Computed values

r2SCAN gives CePaN₂Te (I4mm) a volume magnetization μ_0M of 0.11 T.

r²SCAN+U shifted to the HSE06 gap predicts that AgNiF₃ (Cmcm) has a static index of refraction (electronic only) of 1.68, an electronic dielectric constant of 2.82, a real part of the complex refractive index at 589 nm of 1.70, an optical anisotropy Δn in the long-wavelength limit of 0.039, a birefringence Δn at 589 nm of 0.042 and an Abbe value of 49.